Q: What does r²SCAN+rVV10+SOC give for tin-site aluminum (AlSn) in Cr3Si-type Mo₃Sn (1-in-8 replacement)?
A: The density of states within about 0.4 eV of the Fermi level is 0.539 states/eV per atom.